Calculated properties

| Formula | Symmetry | Case | Functional | Remark | Result |
|---|---|---|---|---|---|
| the reaction AlH3* + CuI* → AlH3I* + Cu* on Cu(111) | - | - | r2SCAN+rVV10//rev-vdW-DF2 | the same calculation in rev-vdW-DF2 missed its lab check; close to its periodic image, so may depend on the cell's size; the barrier may be too low, as DFT didn't follow the whole path; a lower minimum lies just before the saddle; no saddle was found on the path | barrier along the proposed path, relative to the separately adsorbed reactants 0.33 eV |
| amorphous InGaZnO4 quenched at 3 K/ps | - | Zn atom (bonded to 4 O; 3.66 Å from the defect) at an O vacancy holding one H (charge +1; as H on metal; the missing O was bonded to 1 Ga and 3 Zn; nearest metals Ga at 1.8 Å, Zn at 1.9 Å, Zn at 2.9 Å, Zn at 3.1 Å and Ga at 3.3 Å) | HSE06 on r2SCAN geometries | such values missed their lab check; a learned potential made the glass; includes a lasting rearrangement of the glass | ⁶⁷Zn quadrupole coupling constant (C_Q) 11.1 MHz |
| zinc-blende GaAs | F-43m | N on As's site next to O on As's site, charge +1 | DFT-r2SCAN | - | Ga Bader charge (one atom, 4.2 Å from the defect center) 0.83 e; mean QTAIM charge q(As) of 2 atoms 5.1 Å from the centre of the defect -0.67 e; mean QTAIM charge q(As) of 2 atoms 5.4 Å from the centre of the defect -0.68 e; As Bader charge (one atom, 5.9 Å from the defect center) -0.67 e |
| Ru2Al3 | I4/mmm | interstitial Ru | RPBE | the same calculation in r2SCAN missed its lab check on diffusion in compounds; a lower path may exist; uses lower magnetic states in which it wasn't relaxed | Em in the basal plane 0.29 eV; sum of defect formation energy and basal-plane migration barrier, stoichiometric crystal at 300 °C 6.01 eV; Em along c 0.30 eV; c-axis diffusion activation energy Q, E_f + Em, stoichiometric composition at 300 °C 6.02 eV |